According to r²SCAN+rVV10, wurtzite aluminium phosphide (space group #186) has a density ρ of 2.35 g cm⁻³, an energy relative to competing phases of -556 meV per atom and a cohesive energy (E_coh) of 4.37 eV atom⁻¹. Experiment gives AlP (cubic, F-43m) a density of 2.4 g/cm³ (300 K). Experiment gives AlP (zincblende, F-43m) a cohesive energy of 198 kcal/mol.
At the r²SCAN level, the Rb2SnP2 (130) surface (space group #72) shows a specific surface energy of 0.24 J/m2.